{"compound": "reaction Ru(C6H6)* → Ru(cyclo[CCHCHCHCHCH])* + H* on Ru(10-15)", "method": "optB88-vdW//rev-vdW-DF2", "remark": "the same calculation in rev-vdW-DF2 missed its lab check; the barrier may be too low, as DFT didn't follow the whole path", "reaction barrier measured from the adsorbed reactant [eV]": 0.99}